First-principles data

When CaHfPt$_2$ (space group #38) (lattice fixed to that of BaHfPt$_2$) is calculated with vdW-DF-C09 (remark: doubtful: it relaxed to a cell whose proportions differ from the given one's by over 8%), the average DOS within approximately ±0.2 eV of the Fermi level is 0.610 states/eV per atom and the mean Fermi speed is 4.494 10⁵ m/s.

We ran GGA-PBEsol on ordered CdS$_{0.25}$Se$_{0.5}$Te$_{0.25}$ (space group #12) and found that its average DOS within approximately ±0.2 eV of the Fermi level is 0.164 states/eV per atom.

When PtBi (space group #194) (lattice fixed to that of PtSb) is calculated with PBEsol+SOC, the average DOS within approximately ±0.2 eV of the Fermi level is 0.435 states/eV per atom and the mean Fermi speed is 8.261 10⁵ m/s.

We ran GGA-PBE on ordered Mg$_{0.5}$Zn$_{0.5}$SnO$_2$ (space group #47) (lattice fixed to that of MgCu$_2$ZnO$_4$) and found that its average DOS within approximately ±0.2 eV of the Fermi level is 0.311 states/eV per atom.

We ran DFT-LDA on Mo$_3$Ru$_3$Ge$_2$Si (space group #174) and found that its average DOS within approximately ±0.2 eV of the Fermi level is 1.032 states/eV per atom.

When Ti$_4$VCN$_4$ (space group #160) ((0001) in-plane biaxial strain of +1.5%, no out-of-plane cell relaxation) is calculated with DFT-LDA, the average DOS within approximately ±0.2 eV of the Fermi level is 0.450 states/eV per atom, the E(ε) − E(0) is 9.504 meV/atom and the mean biaxial stress (tension positive) is 10.81 GPa.

When CuSnO2 (space group P4mm) is calculated with r2SCAN meta-GGA, the average DOS within approximately ±0.2 eV of the Fermi level is 0.375 states/eV per atom and the mean Fermi speed is 3.779 10⁵ m/s.

When CoAs (space group Pnma) (+3% biaxial strain in the (001) plane, other dimensions held) is calculated with GGA-PBE, the average DOS within approximately ±0.2 eV of the Fermi level is 0.592 states/eV per atom, the near-E$_F$ spin polarization is 15.70 %, the maximum site-projected spin moment is 0.278 Bohr magnetons and the mean biaxial stress (tension positive) is 9.697 GPa.

We ran GGA-PBE on HfRuPtSi2 (space group I-4m2) and found that its average DOS within approximately ±0.2 eV of the Fermi level is 0.351 states/eV per atom.

When AuGaTe2 (space group P3m1) (-1% biaxial strain in the (0001) plane) is calculated with optB88-vdW, the average DOS within approximately ±0.2 eV of the Fermi level is 0.380 states/eV per atom, the E(ε) − E(0) is 1.872 meV/atom and the mean biaxial stress (tension positive) is -0.802 GPa.

When In$_3$GaAsBi$_3$ (space group #25) is calculated with AM05, the average DOS within approximately ±0.2 eV of the Fermi level is 0.096 states/eV per atom.

When full-Heusler Ru$_2$HfSn is calculated with AM05, the average DOS within approximately ±0.2 eV of the Fermi level is 0.115 states/eV per atom, the Voigt–Reuss–Hill shear modulus is 121.8 GPa, the Young's modulus E in the Hill approximation is 308.3 GPa, the C11 is 376.7 GPa, the C12 is 139.9 GPa and the C44 is 124.2 GPa.

When PtCoNi$_2$Si$_4$ (space group #6) (lattice fixed to that of PtPdNi$_2$Si$_4$) is calculated with GGA-PBE, the average DOS within approximately ±0.2 eV of the Fermi level is 0.312 states/eV per atom.

When Mo is calculated with GGA-PBE, the average DOS within approximately ±0.2 eV of the Fermi level is 0.615 states/eV per atom and the mean Fermi speed is 8.061 10⁵ m/s.

We ran r2SCAN+rVV10 on MnAl (space group #221) (lattice fixed to that of MnPt) (remark: doubtful) and found that its average DOS within approximately ±0.2 eV of the Fermi level is 0.493 states/eV per atom, its mean Fermi speed is 5.385 10⁵ m/s and its near-E$_F$ spin polarization is -47.38 %.

We ran DFT-LDA on hexagonal NiSb (-1% [0001] uniaxial strain) and found that its average DOS within approximately ±0.2 eV of the Fermi level is 0.489 states/eV per atom, its mean Fermi speed is 6.210 10⁵ m/s, its E(ε) − E(0) is 1.095 meV/atom and its applied uniaxial stress (σ > 0 for tension) is -1.668 GPa.